Formula & Case & Method & Remark & Core-level Hf 4f7/2 binding-energy shift (relative to the substrate's own line) [eV] \\
\hline
HfO₂(001) (monoclinic, aminated, 3.8 bridging NH₂ + 3.8 bridging OH per nm²) & surface Hf atom (bonded to 5 O and N, and to O of the adsorbate; 1.3 Å below the adsorbate-free surface's top heavy atom) beside intact adsorbed acetic acid, surface coverage 0.95 nm⁻² & HSE06 ΔSCF on r2SCAN+rVV10 geometries & its lab check passed, but had no case like this; the surface is metastable, as it has a lower form; at best metastable, as a reacted form is lower; a bond of the surface opens; less sure for a transition metal in a compound & -0.08 \\